crystal; space group; theory; formation energy [eV per atom]
Hf5TiZr2O2; I4/mmm; DFT-r2SCAN; -1.1